Computed values

Q: What does G0W0 with the Wannier-Mott model (from r2SCAN) give for MgSnI4 (space group P-3m1) (remark: with the binding by the Wannier-Mott model)?
A: The calculated optical energy gap from BSE on top of G0W0 is 2.95 eV.

Task: estimate the G0W0 with the Bethe-Salpeter equation (from r2SCAN) result for KCl3 (space group Pa-3).
Answer: calculated optical energy gap from BSE on top of G0W0 2.98 eV, lowest G₀W₀-BSE excitation energy at Q = 0 3.01 eV and calculated E_b of the optical-gap exciton 2.79 eV

Q: What does G0W0 with the Bethe-Salpeter equation (from r2SCAN) give for CO4Zn2 (space group Pnma)?
A: The calculated optical energy gap from BSE on top of G0W0 is 5.35 eV, the lowest G₀W₀-BSE excitation energy at Q = 0 is 5.39 eV and the calculated E_b of the optical-gap exciton is 0.41 eV.

Q: What does G0W0 with the Bethe-Salpeter equation (from r2SCAN) give for PbLu3V4O16 (space group I-4)?
A: The calculated optical energy gap from BSE on top of G0W0 is 1.53 eV and the calculated E_b of the optical-gap exciton is 0.52 eV.

Q: What does G0W0 with the Bethe-Salpeter equation (from r2SCAN) give for Bi2CsF7 (space group Pmmn)?
A: The calculated optical energy gap from BSE on top of G0W0 is 5.87 eV, the lowest G₀W₀-BSE excitation energy at Q = 0 is 5.87 eV and the calculated E_b of the optical-gap exciton is 1.03 eV.

Task: estimate the G0W0 with the Bethe-Salpeter equation (from r2SCAN) result for CaLi2O2 (space group P-3m1).
Answer: calculated optical energy gap from BSE on top of G0W0 6.91 eV, lowest G₀W₀-BSE excitation energy at Q = 0 6.91 eV and calculated E_b of the optical-gap exciton 0.81 eV

Q: What does G0W0 with the Bethe-Salpeter equation (from r2SCAN) give for AlO3Y (space group Pnma)?
A: The calculated optical energy gap from BSE on top of G0W0 is 7.71 eV, the lowest G₀W₀-BSE excitation energy at Q = 0 is 7.71 eV and the calculated E_b of the optical-gap exciton is 0.66 eV.

Task: estimate the G0W0 with the Bethe-Salpeter equation (from r2SCAN) result for KAs4O6I (space group P6/mmm) (remark: estimated for the indirect exciton, with the direct one at 4.61 eV).
Answer: calculated optical energy gap from BSE on top of G0W0 4.09 eV